[r2SCAN+D3(BJ)-ATM] BaRhGe₃ [I4mm], (1 0 0)-oriented surface, 6.8 Å thick layer: E_surf = 0.96 J/m²
[r²SCAN] In₂Ga₂PSb₃ [R3̄m], neutral Ga-on-Sb antisite (next to 6 Ga), simulation box of 32 atoms: average outward relaxation of the first-neighbor shell around the defect = 0.051 angstrom, greatest distance moved by any host atom = 0.053 angstrom